Simulation summary

Ni2Si (Pnma), B trapped at a vacancy of Ni, the lowest of the inequivalent Ni sites, B next to 8 Ni, one Si atom moved from its own site to a site of Ni by r2SCAN+rVV10 on rescaled r2SCAN geometries (remark: not checked against measurements; includes the vacancy's move to another kind of site) → ZPE-uncorrected E_bind(B_i–vacancy) with attraction taken as positive 0.83 eV, Eb(B–vacancy) for interstitial B (positive = bound, incl. r²SCAN ZPE) 0.87 eV
TiAlN2 (I41/amd), B trapped at a vacancy of Al, B next to 3 N, one Ti atom moved from its own site to a site of Al by r²SCAN (remark: not checked against measurements; the lone vacancy reconstructs, with one Ti atom moved from its own site to a site of Al) → ZPE-uncorrected E_bind(B_i–vacancy) with attraction taken as positive 4.10 eV, vacancy trapping energy of interstitial boron with zero-point correction (positive when trapping is favorable) 4.11 eV